| Crystal | Symmetry | System | Method | Remark | Result | experiment |
|---|---|---|---|---|---|---|
| orthorhombic NiCu₃ | Pmmn, orthorhombic | (001) surface, slab thickness = 17.2 Å | BEEF-vdW | - | work function Φ 4.92 eV | - |
| cubic Ir₄Cu₃O₁₂ | Im-3, cubic | neutral iridium self-interstitial, 38-atom supercell | r2SCAN+rVV10 | - | electronic density of states near the Fermi level (within about 0.4 eV) 0.590 states/eV per atom | - |
| Sc4Au3Sn | R-3m | (10-10) surface, 6.9 Å film | DFT (r2SCAN) | - | γ_surf 1.23 J/m² | - |
| YbFe2Ge2 | I4/mmm | Zn substituting for Ge, 1 in 10 | DFT (r2SCAN) | - | ΔE_sub 1.01 eV | - |
| monoclinic ordered In₀.₅Ga₀.₅P₀.₇₅As₀.₂₅ | Pm, monoclinic | - | hybrid DFT (HSE06) | - | theoretical largest eigenvalue gap in the neighborhood of the Fermi level 1.257 eV; theoretical gap between the highest occupied and lowest unoccupied levels 1.257 eV | - |
| tetragonal FrNaH₂ | P4/nmm, tetragonal | (100) surface, slab thickness = 13.5 Å | r2SCAN+SOC | - | electron affinity χ 0.75 eV | - |
| InGa5Te4S2 | Cm | sheet, 1 layer | r2SCAN+D3(BJ) | - | conduction-band effective mass 0.33 m_e | - |
| monoclinic ordered In₀.₆Ga₀.₄P₀.₆Sb₀.₄ | Cm, monoclinic | (010) surface, slab thickness = 8.4 Å | r2SCAN+D4 | - | electron affinity χ 3.87 eV | - |
| tetragonal MoRh₃Zn₂ | P4/mmm, tetragonal | (101) surface, slab thickness = 5.4 Å | hybrid DFT (HSE06) | - | theoretical E_gap 0.00 eV | - |
| tetragonal ordered RuGe₀.₁₂₅Si₀.₈₇₅ | P4/mmm, tetragonal | neutral ruthenium vacancy (next to 8 Si), 32-atom supercell | HISS | - | electronic density of states near the Fermi level (within about 0.4 eV) 0.188 states/eV per atom | - |
| monoclinic MgSiPAs | Cc, monoclinic | (010) surface, slab thickness = 8.3 Å | HISS | - | ionization potential (IP) 5.90 eV | - |
| rhombohedral YCuF₆ | R-3, rhombohedral | neutral yttrium-on-copper antisite defect, 32-atom supercell | r2SCAN+D3(BJ) | - | total magnetic moment per cell 6 μB; largest local magnetic moment (spin contribution) 1.264 μB | - |
| hexagonal Ni₂Cu₃Al₃ | P-62m, hexagonal | neutral carbon interstitial, 24-atom supercell | WC | - | electronic density of states near the Fermi level (within about 0.4 eV) 0.356 states/eV per atom | - |
| monoclinic ordered Sr₀.₅Ca₀.₅Mg₂O₃ | C2/m, monoclinic | - | DFT (r2SCAN) | - | ΔH_f -2.96 eV per atom | - |
| half-Heusler NiMnSb | - | substitutional palladium impurity at the nickel site, 1/8 substitution | DFT (PBEsol) | - | lattice parameter along the a axis 5.859 Å; mean distance between the dopant and its 8 nearest neighbours 2.614 Å; relative change in mean atomic volume 2.032 % | - |
| tetragonal RhAgAuZn₃ | I4/mmm, tetragonal | - | BEEF-vdW | - | ΔH_f -0.24 eV per atom | - |
| rhombohedral Bi₂Se₃ | R-3c, rhombohedral | neutral bismuth-on-selenium antisite defect, Se-rich environment, 30 atoms per supercell | hybrid DFT (HSE06) | doubtful: it includes the strain energy of another functional's geometry | defect formation energy 2.87 eV | - |
| Ca4PtBiO | I4mm | S substituting for O, 1 in 5 | optB88-vdW | - | electronic density of states near the Fermi level (within about 0.4 eV) 0.334 states/eV per atom | - |
| tetragonal TaPd | P4/nmm, tetragonal | substitutional sodium impurity at the tantalum site, 1/16 substitution | DFT (r2SCAN) | - | lattice parameter along the a axis 3.279 Å; c-axis lattice parameter 6.111 Å; mean distance between the dopant and its 14 nearest neighbours 2.998 Å; relative change in mean atomic volume 0.229 % | - |
| trigonal ordered WS₀.₅Te₁.₅ | P-3m1, trigonal | substitutional molybdenum impurity at the tungsten site (next to 6 Te), 1/12 substitution | hybrid DFT (HSE06) | - | theoretical largest eigenvalue gap in the neighborhood of the Fermi level 0.417 eV; theoretical gap between the highest occupied and lowest unoccupied levels 0.417 eV | - |
| trigonal In₂Al₄As₅Sb | P3m1, trigonal | substitutional tin impurity at the aluminum site (site 2 of 4), 1/16 substitution | DFT (PBEsol) | - | ΔE_sub 1.20 eV | - |
| rhombohedral Sr₂AsCl | R-3m, rhombohedral | neutral arsenic self-interstitial, 28-atom supercell | r2SCAN+rVV10 | - | theoretical largest eigenvalue gap in the neighborhood of the Fermi level 1.315 eV; theoretical gap between the highest occupied and lowest unoccupied levels 0.000 eV | - |
| triclinic AuAs₂F₁₂ | P-1, triclinic | - | HSE06+D3(BJ) | - | electronic density of states near the Fermi level (within about 0.4 eV) 0.165 states/eV per atom | - |
| Ca2Cu3Zn | Fmmm | - | r2SCAN+D3(BJ)-ATM | - | electronic density of states near the Fermi level (within about 0.4 eV) 0.433 states/eV per atom | - |
| RuP3 | P-1 | Te substituting for P (site 4 of 6), 1 in 36 | hybrid DFT (HSE06) | - | theoretical largest eigenvalue gap in the neighborhood of the Fermi level 1.657 eV; theoretical gap between the highest occupied and lowest unoccupied levels 0.000 eV | - |
| rhombohedral BaBiO₃ | - | substitutional sodium impurity at the barium site, 1/6 substitution | DFT (r2SCAN) | - | electronic density of states near the Fermi level (within about 0.4 eV) 0.099 states/eV per atom | - |
| trigonal Cs₂MgCrH₆ | P-3m1, trigonal | - | hybrid DFT (HSE06) | - | V/N 17.7 A^3/atom | - |
| monoclinic Sb₆S₂Te₇ | C2/m, monoclinic | - | DFT (PBEsol) | - | V/N 30.1 A^3/atom | - |
| Co5Pd3 | R3m | (11-20) surface, 6.5 Å film | DFT (PBEsol) | - | work function Φ 4.62 eV | - |
| triclinic La₅Ru₂ | P-1, triclinic | substitutional iridium impurity at the ruthenium site, 1/8 substitution | DFT (r2SCAN) | - | lattice parameter along the a axis 6.854 Å; unit-cell parameter b 7.314 Å; c-axis lattice parameter 9.106 Å; mean distance between the dopant and its 7 nearest neighbours 3.029 Å; relative change in mean atomic volume 0.247 % | - |
| orthorhombic Al₂O₃ | Cmc2₁, orthorhombic | - | DFT (r2SCAN) | - | theoretical minimum vertical band gap 4.967 eV | Al2O3 (α, R-3c): band gap 8.7 eV (single crystal) |
| trigonal NbMo₂CrC₂ | P3m1, trigonal | - | DFT (PBEsol) | doubtful: the average over energy may be far from the value at the Fermi level itself, and can even change the other way | electronic density of states near the Fermi level (within about 0.4 eV) 0.581 states/eV per atom | - |